- amorphous InGaZnO4 (a-InGaZnO4), Ga atom (with a share of the trapped electrons; neighbours O at 1.88, 1.90, 2.05 and 2.16 Å; nearest metal Zn at 2.91 Å; 1.86 Å from the defect) at an O vacancy (charge 0; the missing O was bonded to 1 In, 1 Ga and 1 Zn; nearest metals Zn at 1.6 Å, Ga at 1.9 Å, In at 1.9 Å, Ga at 2.6 Å and Ga at 3.0 Å): r²SCAN (remark: such values missed their lab check; a learned potential made the glass) quadrupole coupling C_Q of ⁷¹Ga -16.3 MHz, field-gradient asymmetry η 0.11